With hybrid DFT (HSE06), we obtain for La on Al's site next to Zn on Al's site in alpha-Al2O3 (R-3c) (charge 0, spin 1/2, about C1 symmetry, nucleus: O with 3 Al at 1.85 to 1.97 Å, with the most spin) a net p-electron spin within the atom's projector augmented-wave sphere of 0.473 electrons.

Calculations on an O atom (bonded to 3 Ga; 2.86 Å from the defect) at interstitial H (charge -1; as a hydroxyl; nearest metals Ga at 2.4 Å, Ga at 2.6 Å, Ga at 3.0 Å, Ga at 3.4 Å and Ga at 3.4 Å) in Ga2O3 (amorphous) with LAK on r2SCAN geometries (remark: such values missed their lab check; a learned potential made the glass; metals trap two of the electrons; includes a lasting rearrangement of the glass) yield a C_Q (e²qQ/h) of ¹⁷O of 5.95 MHz.

Calculations on an O vacancy with added 2 F near the interface of HfO2/SiO2 on Si(001) (in amorphous SiO2, 0.1 Å from interface 1, where the upper (001) face of Si meets SiO2) with DFT (r2SCAN) (remark: one site in one model; shallow levels aren't counted) yield a stable charge state throughout the Si band gap of 0.00 e.

With DFT (r2SCAN), we obtain for Ru on the Ga site (Ru(Ga)) in CuAu-I ordered As2GaIn (P-4m2, tetragonal) (ordered model with indium and gallium on alternate (001) planes (actual alloy mostly disordered), defect charge +1) (remark: such values missed their lab check; one k-point can split like atoms by about 0.3 eV) an initial-state contribution to the As 3d XPS binding-energy shift from the pristine crystal, averaged over 4 atoms 2.4 Å from the defect centre of 0.43 eV.

Calculations on a Pca2_1 Hf0.5Zr0.5O2(111) ferroelectric capacitor with Pt(111) electrodes under short-circuit boundary conditions (6 cation planes thick, ordered alloy, fcc Pt strained to fit the film, abrupt single-domain model, polarization counted from cubic fluorite, polarized from bottom to top, with one O vacancy just under cation plane 6 from the bottom (by its place in the cubic fluorite), on a site that is fourfold in the bulk, one per 45 Å², neutral cell) with LDA on r2SCAN+rVV10 geometries (remark: not checked against measurements; an electrode reconstructed; includes a slide or shear of the stack; includes the electrode's rearranging) yield an uncorrected E_vac relative to O2 at 0 K of 5.14 eV.

With DFT (PBEsol), we obtain for randomly placed Ga atoms on Ir sites in Ir (Fm-3m) (2.9 per 100 lattice sites) a minimum interatomic distance r_min for Ga-Ga pairs of 2.80 Å, a minimum Ga–Ir nearest-neighbor distance of 2.66 Å and a minimum interatomic distance r_min for Ir-Ir pairs of 2.67 Å.

Calculations on Tc on the Al site (Tc(Al)) in wurtzite AlN (charge +1, spin 1/2, about Cs symmetry, nucleus: N with 1 Tc at 1.90 Å and 3 Al at 1.92 to 1.95 Å, 1.9 Å from the atom with the most spin) with hybrid DFT (HSE06) yield a smallest-magnitude principal value of the ¹⁴N hyperfine tensor of -4.59 MHz, a ¹⁴N principal hyperfine coupling constant (middle by magnitude) of -5.64 MHz, a ¹⁴N HFC tensor principal value of greatest magnitude of 6.95 MHz and a core-polarization contribution to the ¹⁴N isotropic hyperfine coupling constant of -3.00 MHz.

Calculations on a C dangling bond (backed by three C, a C on a Si site of the top layer) with B in place of the C near the interface of SiO2 on the polar faces of 4H-SiC (model 4) (at a depth of 1.1 Å in 4H-SiC, measured from interface 1 between its Si face (0001) and SiO2) with hybrid DFT (HSE06) (remark: one site in one model) yield a spin-only total magnetic moment of the supercell, charge state 0 of 0.00 μB, a distance from the B atom to its nearest bonded neighbor, C, in the 0 charge state of 1.638 Å and an intrinsic atomic orbital (IAO) partial charge of B in charge state 0 of 0.27 e.

With ωB97X-D3(BJ), we obtain for gaseous Ti(CH3C(O)O)F3 a permanent electric dipole moment (μ) of 4.22 D.

With PBEsol + harmonic transition-state theory on rescaled r2SCAN geometries and vibrations, we obtain for F migration by the interstitial mechanism in Ta4N3 (I4/mmm) (on the way F takes a site of N and pushes that atom out, in the slowest direction, nearly isotropic) (remark: not checked against measurements) a log₁₀[D(100 °C)/(m² s⁻¹)] of -44.9, a log₁₀[D(400 °C)/(m² s⁻¹)] of -27.8, a log₁₀[D(800 °C)/(m² s⁻¹)] of -19.9, an activation energy for diffusion from the Arrhenius slope at 400 °C of 2.84 eV and a common logarithm of the diffusion frequency factor D₀ in m²/s at 400 °C of -6.5.

With PBEsol ΔSCF on r2SCAN+rVV10 geometries, we obtain for an N atom (in C2H7Cl2HfN2; bonded to N, 2 C and Hf) of the adsorbed product of the step O-HfCl3* + Me2NNH2 → O-HfCl2(NHNMe2)* + HCl (earlier: HfCl4 binds at O-H and loses Cl as HCl) on (101) surface of α-cristobalite SiO2 with a single-silanol density of 4.9 nm⁻² (coverage 0.61 × 10¹⁴ cm⁻²) (remark: not checked against measurements; the product may have lower forms) a core-level N 1s binding-energy shift (relative to N bonded to N and 2 C in gaseous Me2NNH2) of 0.44 eV.

Calculations on the gas-phase protolysis Mo((CH3)3CN)2Cl2 + CH3OH → Mo((CH3)3CN)2(CH3O)Cl + HCl with PBE0-D3(BJ)//ωB97X-D3(BJ) (remark: the same calculation in ωB97M-V missed its lab check on transition metals' reaction enthalpies) yield a Δ_rH(298 K) of 36.6 kJ mol⁻¹.

Calculations on a Sr–F defect pair (Sr(Zr)–F(O)) in monoclinic O2Zr (charge 0, spin 1/2, on the O site with 3 Zr at a mean 2.09 Å, about C1 symmetry, nucleus: Zr with 7 O at 1.99 to 2.37 Å, 2.12 Å from the atom with the most spin) with PBEsol on HSE06 geometries (remark: this charge is never the stable one) yield a quadrupolar coupling constant of ⁹¹Zr of -44.1 MHz and a Voronoi spin population of the atom of -0.010 electrons.

Calculations on an O atom (bonded to 2 Ga and 1 Zn at 1.83 to 2.05 Å) in In-Ga-Zn oxide (amorphous, 2:3:1 metal atomic ratio) (pristine structure from quench run 8) with LAK on r2SCAN geometries (remark: such values missed their lab check; a learned potential made the glass) yield a C_Q (e²qQ/h) of ¹⁷O of 4.01 MHz.

Calculations on the reaction N2H4 → NHNH2* + H* (dissociative adsorption) on bare (101) surface of anatase TiO2 (calculated in a cell of 1.16 square nanometers) with rev-vdW-DF2//r2SCAN+rVV10 (remark: not checked against measurements) yield a reactant adsorption energy (negative if bound) of -1.31 eV, an E(product) − E(separated reactants) of -0.44 eV and a reaction energy from infinitely separated reactants to the product, best site found of -0.59 eV.

With r2SCAN+rVV10//rev-vdW-DF2, we obtain for CH2OH(ads) → CHOH(ads) + H(ads) on HfN(100) with mixed Hf/N termination (remark: not checked against measurements) a reaction energy for separately adsorbed reactants and products of 0.98 eV.